Computed values

the gas-phase dissociative ionization e⁻ + YCp2(SH) → YCp(SH) + Cp⁺ + 2 e⁻ was studied in r²SCAN-D4//ωB97X-D3(BJ) (remark: not checked against measurements), where its thermodynamic energy threshold E_thr at 0 K equals 12.68 eV.
Within B2GP-PLYP-D3(BJ)//ωB97X-D3(BJ), the gas-phase EI fragmentation pathway Nb(CF3)Cl4 + e⁻ → Nb(CF3)Cl3 + Cl⁺ + 2e⁻ (remark: not checked against measurements) is found to have a thermodynamic energy threshold E_thr at 0 K of 16.11 eV.